Simulation summary

## Ge2CO2 [I-4m2, #119]
optB88-vdW results
calculated band gap: 1.3 eV